DFT results

trigonal Sn$_{3}$Ge$_{2}$Si$_{3}$ (P3m1) (at 1 GPa) was studied in MACE-MPA-0 (machine-learned potential), where its average volume per atom equals 25.9 Å^3/atom.

tetragonal HfMn$_{2}$Ga$_{5}$ (I4/mmm) (antiferromagnetic order between adjacent (110) planes) was studied in PBEsol, where its average volume per atom equals 14.8 Å^3/atom.

ZrNi7 (P-6m2) was studied in HSE06 (remark: doubtful: the cell isn't fully relaxed), where its average volume per atom equals 12.3 Å^3/atom.

orthorhombic Na$_{3}$LiO$_{4}$ (Amm2) was studied in HSE06, where its average volume per atom equals 14.0 Å^3/atom.